Computed values

With scalar-relativistic ωB97M-V, we obtain for the isolated neutral Co–Ru diatomic system (lowest-energy state found, with respect to the isolated atoms) (remark: not checked against measurements) an interatomic potential energy U(r) at r = 0.7 Å of 541.3 eV, an interatomic potential energy U(r) at r = 0.8 Å of 304.4 eV, an interatomic potential energy U(r) at r = 0.9 Å of 177.7 eV, an interatomic potential energy U(r) at r = 1 Å of 105.3 eV, an interatomic potential energy U(r) at r = 1.1 Å of 62.23 eV and an interatomic potential energy U(r) at r = 1.2 Å of 36.40 eV.
Calculations on the isolated neutral Mo–W diatomic system (lowest-energy state found, with respect to the isolated atoms) with scalar-relativistic CCSD(T) (remark: not checked against measurements; lacks spin-orbit coupling, which matters here; less sure, as one determinant describes the pair poorly) yield an interatomic potential energy U(r) at r = 1.2 Å of 73.94 eV, an interatomic potential energy U(r) at r = 1.3 Å of 41.54 eV, an interatomic potential energy U(r) at r = 1.4 Å of 21.63 eV, an interatomic potential energy U(r) at r = 1.5 Å of 9.618 eV and an interatomic potential energy U(r) at r = 2 Å of -3.876 eV.
Calculations on the isolated neutral Cs–Tl diatomic system (lowest-energy state found, with respect to the isolated atoms) with scalar-relativistic CCSD(T) (remark: not checked against measurements) yield an interatomic potential energy U(r) at r = 1 Å of 388.1 eV and an interatomic potential energy U(r) at r = 1.1 Å of 251.3 eV.
With scalar-relativistic PBE0, we obtain for the isolated neutral Ne–V diatomic system (lowest-energy state found, with respect to the isolated atoms) (remark: not checked against measurements) an interatomic potential energy U(r) at r = 2.6 Å of 0.090 eV.
With scalar-relativistic Hartree-Fock, we obtain for the isolated neutral C–Sc diatomic system (lowest-energy state found, with respect to the isolated atoms) (remark: not checked against measurements) an interatomic potential energy U(r) at r = 0.35 Å of 833.9 eV, an interatomic potential energy U(r) at r = 0.4 Å of 602.8 eV, an interatomic potential energy U(r) at r = 0.45 Å of 451.0 eV, an interatomic potential energy U(r) at r = 0.5 Å of 344.5 eV, an interatomic potential energy U(r) at r = 0.6 Å of 200.6 eV and an interatomic potential energy U(r) at r = 0.7 Å of 113.8 eV.
With scalar-relativistic PBE0, we obtain for the isolated neutral Mo–Rh diatomic system (lowest-energy state found, with respect to the isolated atoms) (remark: not checked against measurements) an interatomic potential energy U(r) at r = 0.3 Å of 11111.9 eV, an interatomic potential energy U(r) at r = 0.35 Å of 7619.7 eV, an interatomic potential energy U(r) at r = 0.4 Å of 5307.7 eV, an interatomic potential energy U(r) at r = 0.45 Å of 3738.7 eV, an interatomic potential energy U(r) at r = 0.5 Å of 2721.7 eV and an interatomic potential energy U(r) at r = 0.6 Å of 1548.7 eV.
With scalar-relativistic MP2, we obtain for the isolated neutral Ne–Fe diatomic system (lowest-energy state found, with respect to the isolated atoms) (remark: not checked against measurements) an interatomic potential energy U(r) at r = 2.8 Å of 0.129 eV.
Calculations on the isolated neutral C–Ta diatomic system (lowest-energy state found, with respect to the isolated atoms) with scalar-relativistic LDA (remark: not checked against measurements) yield an interatomic potential energy U(r) at r = 0.5 Å of 661.1 eV, an interatomic potential energy U(r) at r = 0.6 Å of 365.8 eV and an interatomic potential energy U(r) at r = 0.7 Å of 207.2 eV.
With scalar-relativistic r2SCAN, we obtain for the isolated neutral Al–Sb diatomic system (lowest-energy state found, with respect to the isolated atoms) (remark: not checked against measurements) an interatomic potential energy U(r) at r = 0.6 Å of 735.6 eV, an interatomic potential energy U(r) at r = 0.7 Å of 456.0 eV, an interatomic potential energy U(r) at r = 0.8 Å of 280.1 eV, an interatomic potential energy U(r) at r = 0.9 Å of 172.8 eV, an interatomic potential energy U(r) at r = 1 Å of 109.3 eV and an interatomic potential energy U(r) at r = 1.1 Å of 71.18 eV.
With scalar-relativistic Hartree-Fock, we obtain for an isolated pair of neutral Be and Al atoms (lowest electronic state found, relative to the separate atoms) (remark: not checked against measurements) an interatomic potential energy U(r) at r = 1.2 Å of 12.55 eV, an interatomic potential energy U(r) at r = 1.3 Å of 9.113 eV, an interatomic potential energy U(r) at r = 1.4 Å of 6.444 eV, an interatomic potential energy U(r) at r = 1.5 Å of 4.420 eV, an interatomic potential energy U(r) at r = 1.6 Å of 2.942 eV and an interatomic potential energy U(r) at r = 1.8 Å of 1.230 eV.
Calculations on the isolated neutral Ca–Cr diatomic system (lowest-energy state found, with respect to the isolated atoms) with scalar-relativistic MP2 (remark: not checked against measurements; far from CCSD(T), as second order isn't enough) yield an interatomic potential energy U(r) at r = 1.3 Å of 18.04 eV, an interatomic potential energy U(r) at r = 1.4 Å of 11.88 eV and an interatomic potential energy U(r) at r = 1.8 Å of 3.508 eV.
Calculations on the isolated neutral Ni–Cd diatomic system (lowest-energy state found, with respect to the isolated atoms) with scalar-relativistic CCSD(T) (remark: not checked against measurements) yield an interatomic potential energy U(r) at r = 1.8 Å of 4.159 eV, an interatomic potential energy U(r) at r = 2 Å of 1.277 eV, an interatomic potential energy U(r) at r = 2.2 Å of 0.145 eV and an interatomic potential energy U(r) at r = 2.4 Å of -0.220 eV.